First-principles data

Sc$_4$PtGa$_3$ [#123]
functional: r2SCAN
reflectivity at 450 nm: 53 %
reflectivity at 550 nm: 56 %
reflectivity at 633 nm: 57 %
reflectivity at 650 nm: 58 %

Y$_6$BiP$_4$ [#63]
functional: r2SCAN+rVV10
bulk modulus B$_0$: 79 GPa

In2SnBi [P4/mmm]
functional: r2SCAN+rVV10
principal component of the electric field gradient at the indium site: -3.21 ×10²¹ V/m²
(V$_{xx}$ − V$_{yy}$)/V$_{zz}$ at the In site: 0.22
In quadrupolar coupling constant C$_Q$ (absolute value): 59.9 MHz
highest In NQR frequency: 9.94 MHz
principal component of the electric field gradient at the tin site: -4.94 ×10²¹ V/m²
(V$_{xx}$ − V$_{yy}$)/V$_{zz}$ at the Sn site: 0.00

Mg$_2$Pd$_4$GaSn [#166]
functional: r2SCAN
ε″ (interband, 3 eV): 6.2
ε″ (interband, 5 eV): 6.5

BaYMnS4 [P-1]
functional: r2SCAN
mean Ba Bader volume: 26.8 Å³
mean Y Bader volume: 14.8 Å³
mean Mn Bader volume: 11.5 Å³
mean S Bader volume: 29.5 Å³

Ba6Au3Sb [P21/m]
functional: r2SCAN
ρ × λ (worst axis): 84.0 ×10⁻¹⁶ Ω m²

Ba$_2$Ca(VO)$_2$(PO$_4$)$_4$ [#7]
functional: r2SCAN
V/N: 13.3 Å3/atom

CuAu8 [I4/mmm]
functional: r2SCAN
first-neighbor distance r(Au–Au): 2.81 Å
nearest-neighbour Cu–Au distance: 2.84 Å

NiCu8Au2 [C2/m]
functional: r2SCAN
free-carrier plasma energy without interband screening: 6.96 eV
minimum unscreened plasma energy over polarizations: 6.85 eV
localized surface plasmon resonance quality factor −ε$_1$/ε$_2$ at 633 nm: 0.91
solar absorptance α$_s$ (opaque): 26 %
visible light transmittance of a 10 nm film: 32 %
spectral width of the hyperbolic regime: 0.00 eV

Ti$_4$SnC$_2$P [#187]
functional: r2SCAN
stiffness matrix element C$_{11}$: 309 GPa
stiffness matrix element C$_{12}$: 86.1 GPa
stiffness matrix element C$_{13}$: 94.1 GPa
stiffness matrix element C$_{33}$: 320 GPa
stiffness matrix element C$_{44}$: 125 GPa

Ga$_2$S$_3$ [#12]
functional: r2SCAN + SOC
r²SCAN bandgap including SOC: 1.68 eV
lab value: Ga2S3 (α): band gap 3.42 eV (77 K, transmission and reflectivity)

RbTlIrF6 [P-31c]
functional: r2SCAN
ΔE$_f$: -2.12 eV atom⁻¹

Mg$_6$Pd$_2$Bi [#71]
functional: r2SCAN
D(E$_F$) with spin-orbit interaction: 0.37 per eV per atom

SrHfZrIr$_2$ [#119]
functional: r2SCAN
hafnium 5d occupation number per atom: 3.0
occupied Hf 5d band center relative to the Fermi level: -2.48 eV
zirconium 4d occupation number per atom: 3.1
occupied Zr 4d band center relative to the Fermi level: -2.52 eV
iridium 5d occupation number per atom: 8.1
occupied Ir 5d band center relative to the Fermi level: -3.03 eV

NiPdSi$_2$ [#26]
functional: r2SCAN
reflectance trough wavelength: 690 nm
reflectance at the dip minimum: 46 %

Pd$_9$Cu$_3$B$_5$ [#189]
functional: r2SCAN
free-carrier plasma energy without interband screening: 3.30 eV
minimum unscreened plasma energy over polarizations: 2.51 eV
energy of the lowest plasmon mode: 19.52 eV
localized surface plasmon resonance quality factor −ε$_1$/ε$_2$ at 633 nm: 0.14
solar absorptance α$_s$ (opaque): 40 %
visible light transmittance of a 10 nm film: 24 %